GGA-PBEsol run on Ag3TlZrS4 [P-43m], +1% biaxial strain in the (001) plane, other dimensions held finished: harmonic average of the effective mass of holes over crystal directions = 0.761 mₑ, total energy per atom referenced to zero strain = 1.414 meV/atom, mean in-plane stress σ_∥ (positive = tensile) = 0.915 GPa